Computed values

At the HSE06 + transition-state theory with a kT/h prefactor level, a regular O atom near the interface of nitrided SiO2 on the polar faces of 4H-SiC (1.0 Å into the amorphous SiO2 from interface 1, the Si face, (0001), of 4H-SiC against nitrided SiO2, total charge +1, reaction: H in a bond of the channel → H on the interface's O) (remark: one path at one site in one model; not checked against measurements) shows a log10 of the zero-point-corrected forward rate per second (at 125 °C) of 5.7, a log10 of the zero-point-corrected forward rate per second (at 400 °C) of 8.9, a log10 of the zero-point-corrected reverse rate per second (at 125 °C) of -4.8 and a log10 of the zero-point-corrected reverse rate per second (at 400 °C) of 2.7.

According to r2SCAN + transition-state theory with a kT/h prefactor, a Ge dangling bond backed by two Si and one Ge near the interface of SiO2 on relaxed Si0.5Ge0.5(001) (0.5 Å into the Si0.5Ge0.5 from interface 2, total charge +1, reaction: Ge-H + H in a bond of the channel → bare Ge + H2) (remark: one path at one site in one model; the reactants have a lower arrangement; the same calculation in HSE06 missed its lab check) has a log10 of the zero-point-corrected forward rate per second (at 125 °C) of -2.5 and a log10 of the zero-point-corrected forward rate per second (at 400 °C) of 4.0.

According to HISS + transition-state theory with a kT/h prefactor, a Ge dangling bond (backed by two O and one Ge) near the interface of GeO2 on Ge(001) (model 2) (1.1 Å into the amorphous GeO2 from interface 1, total charge 0, reaction: Ge• + NH3 → Ge-NH2 + H) (remark: one path at one site in one model; the bonds that change differ from those named; the released atom ends up bonded, not free; a carrier stays in the bands, so the reacting atoms have another charge; not checked against measurements) has a log10 of the zero-point-corrected forward rate per second (at 125 °C) of -5.7, a log10 of the zero-point-corrected forward rate per second (at 400 °C) of 2.1, a log10 of the zero-point-corrected reverse rate per second (at 125 °C) of 0.1 and a log10 of the zero-point-corrected reverse rate per second (at 400 °C) of 5.6.